{"formula": "IrCu", "sg": "R-3m", "xc": "MACE-MPA-0 (machine-learned potential)", "volume [Å³/atom]": 13.4}